[hybrid DFT (HSE06)] C dangling bond (backed by three Si, a C adatom over a second-layer C) with added Cl near the interface of SiO2 on the polar faces of 4H-SiC, 0.4 Å into the a-SiO₂ from interface 1, (0001) Si face of 4H-SiC in contact with SiO₂ (remark: one site in one model; the site was built around H, so may be tight; a lower structure may be missing; a nearby site is lower; a lower state of another sort isn't counted; not checked against measurements): E_bind of Cl (isolated-atom reference, positive = stable against loss of the atom), same charge +1 with and without the atom = 0.49 eV